crystal; symmetry; theory; ⟨d⟩ from the C site to its 7 NNs [angstrom]
Pd2PtC2; C2, No. 5; DFT (r2SCAN); 2.378